First-principles data

With DFT-LDA, we obtain for ordered AlAs₀.₂₅Sb₀.₇₅ [P3m1, No. 156] a C13 of 28.90 GPa, a C33 of 126.3 GPa, a C44 of 26.57 GPa, a Poisson's ratio (Hill) of 0.266, a hardness (Vickers, empirical estimate) of 4.991 GPa and a polycrystalline longitudinal sound velocity of 4.941 km s⁻¹.

With r2SCAN meta-GGA, we obtain for TiIrRh2 [P4/mmm] an average volume per atom of 14.1 A^3/atom.

Calculations on Pd1 Zr1 [P4/nmm, No. 129] with PET-OMat-S (machine-learned potential) yield an average volume per atom of 19.0 A^3/atom.

With rVV10, we obtain for Mo3 S2 Se6 Ti1 [P3m1, No. 156] an average volume per atom of 20.9 A^3/atom.

With r2SCAN+SOC, we obtain for Al1 Ca1 Cu1 [P6̄2m, No. 189] a formation energy from the elements of -0.25 eV per atom.

With HSE06 hybrid DFT, we obtain for Co4CuAgAl2 [Cmmm] an average volume per atom of 13.4 A^3/atom.

Calculations on Ge2 Hg1 Sn2 Te5 [Imm2, No. 44] with HSE06 hybrid DFT yield a theoretical band gap E_g of 0.00 eV.

Calculations on Y2B2O4SeS [Cm] with DFT (PBEsol) yield a bulk modulus K of 60 GPa.